crystal & space group & functional & remark & me* [m_e] \\
\hline
KNa2P & Pmmn, no. 59 & r²SCAN & - & 0.15 \\
Ba4BiTe2Br & I4/mmm & GGA-PBEsol & doubtful & 0.34 \\
Mg5HgS2Te4 & P3m1, no. 156 & r²SCAN & - & 0.18 \\
Cs2Ag2HfSe2S2 & C2, no. 5 & EV93 & - & 0.41 \\
ScAuTe2 & R-3m, no. 166 & LAK & - & 0.27 \\
CaWSe4 & I41/a, no. 88 & optB88-vdW & - & 0.78 \\
TiSi3C4 & Amm2, no. 38 & GLLB-SC & doubtful & 0.60 \\
BeMgCd2Te4 & Cm, no. 8 & r²SCAN & - & 0.14 \\
VNO2F6 & Cmmm, no. 65 & r²SCAN+D3(BJ)-ATM & doubtful & 8.83 \\
PdS6F2 & C2/m, no. 12 & HLE16 & - & 1.35 \\
BaPtF & R-3m, no. 166 & r²SCAN & - & 0.35 \\
HfZrTiTeO5 & P1 & r²SCAN & - & 2.65 \\
Cd2Pb2ZnSe5 & R3m, no. 160 & mBEEF & - & 0.68 \\
CsScCdI6 & P312 & DFT-LDA & doubtful & 0.83 \\
Rb2CaCdF6 & Fm-3m & GGA-PBEsol & - & 0.53 \\
BeAg2I2Br2 & Fmm2, no. 42 & GGA-PBEsol & - & 0.26 \\